Simulation summary

According to PBE, HfNbN2 (Imma) (at 2.5 GPa) has a computed bandgap energy of 0.00 eV.
According to optB88-vdW, a 2D sheet of ZrSSe (+1.5% in-plane biaxial strain) has a computed bandgap energy of 0.89 eV.
At the GW (G0W0@PBE) level, hafnium(IV) silicate (I-4m2) (same cell size and shape as HfTiO4) shows a computed bandgap energy of 5.07 eV. In the lab, unstrained HfSiO4 (amorphous) shows a band gap of 6.0 eV.
At the HSE06 level, w-indium mononitride shows a computed bandgap energy of 0.69 eV. In experiments on it, the band gap is 0.7 eV (approximate).